Computed values

Crystal; Space group; Case; Method; Remark; avg. distance from Se to its 4 NNs [Å]; avg. distance from S to its 4 NNs [Å]
BeCu2SiSe2S2; Amm2; 3 + 3 superlattice; r²SCAN; doubtful: the cells may differ in a second way, such as a distortion that only some of them made, so their differences needn't come from the stated change; 2.337; 2.234
monoclinic SrY2Se2S2; P2; (2+2) SL; HSE; -; 2.909; 2.826